DFT results

Crystal, Case, Method, Remark, (+4/+2) charge transition level above the a-HfO2 VBM [eV]
V_O with 2 added H near the a-HfO2/a-SiO2 interface, "within non-crystalline HfO2, 0.3 Å from interface no. 1", HISS, one site in one model; the passivant doesn't stay bonded at the defect; a nearby site is lower; a lower state of another sort isn't counted; an unsure charge correction; the same calculation in HSE06 missed its lab check, 2.83